Computed values

When Ba3LaYS6 [R-3c, no. 167] (at 600 K) is calculated with r2SCAN+rVV10, the a-axis lattice thermal conductivity is 0.79 W m⁻¹ K⁻¹, the lattice thermal conductivity κl in the b direction is 0.79 W m⁻¹ K⁻¹ and the lattice thermal conductivity along [001] is 1.3 W m⁻¹ K⁻¹.
We ran r2SCAN+SOC on CaAgBi [P63mc, no. 186] (remark: The undoped crystal's own electrons and holes change the coefficient by 10 μV/K or more up to 10²⁰ per cm³ at 300 K, up to 10²⁰ at 600 K and up to 10²⁰ at 900 K, and the second set's often at heavier doping and lower temperature too. Those values, of which some even have their sign reversed, hang on the overlap, and on giving electrons and holes the same relaxation time. r2SCAN can close a real gap. HSE06 gives these bands no gap) and found that its S (undoped, τ ∝ 1/DOS, 300 K) is 66 μV K⁻¹, its S (undoped, τ ∝ 1/DOS, 600 K) is 67 μV K⁻¹ and its S (undoped, τ ∝ 1/DOS, 900 K) is 56 μV K⁻¹.